Within transition-state theory on HSE06-D3(BJ)//r²SCAN+rVV10, the reaction [C11H19O2]* + MoCl5 → Cl* + [C11H19O2]MoCl4 at a full inhibitor layer of 2,2,6,6-tetramethyl-3,5-heptanedione (enol) (bound by Hthd + OH* → C11H19O2* + H2O; 1.4 per nm²) on amorphous SiO2 with 4.1 OH/nm² (1.45 nm² supercell, gas pressure 10 Pa) (remark: not checked against measurements; from a constrained structure, not a true saddle; one patch of a glass that a learned potential made; the reference layer relaxed to a lower form; the slab has a lower form; with estimated vibrations) is found to have a log10(k/s⁻¹) from the adsorbed state at 400 °C of -18.8.